{"formula": "rhombohedral bismuth ferrite", "case": "neutral Bi monovacancy (VBi), 30-atom cell, from the pure elements", "xc": "GGA-PBE", "defect formation enthalpy ΔHf [eV]": 3.6}